r2SCAN on HSE06 geometries gives the point defect Cu_Zn in B4 ZnO (charge +1, spin 1, about C1 symmetry, nucleus: Zn with 4 O at 1.95 to 2.05 Å, 3.22 Å from the atom with the most spin) a quadrupole coupling eQVzz/h of ⁶⁷Zn of 14.5 MHz and a net spin on the atom (in its Voronoi cell) of 0.007 electrons.